Computed values

orthorhombic KGaSb4 [Pnma], Si atom occupying a Ga lattice site, 1 in 8 by DFT-LDA (remark: doubtful: it includes the strain energy of another functional's geometry) => substitution energy 0.64 eV